crystal, symmetry, system, method, result
trigonal Al2 As1 Ga2 P3, "P3m1, #156", -, GGA-PBEsol, formation energy -0.44 eV/atom
orthorhombic Ca4 F4 S1 Te1, "Cmmm, #65", "uniaxially strained by +2.4% along [010], zero transverse strain", r²SCAN, mean distance to the nearest neighbour 2.527 Å; shortest distance from Ca to its first shell of neighbours 2.341 Å; longest distance from Ca to its first shell of neighbours 2.345 Å
tetragonal Co1 Pt9 W2, "P4/mmm, #123", -, r²SCAN, formation energy -0.16 eV/atom
rocksalt CdO, -, "uniaxially strained by +2.25% along [001], zero transverse strain", r²SCAN, lowest optical phonon at the zone centre (negative if imaginary) 208.5 cm⁻¹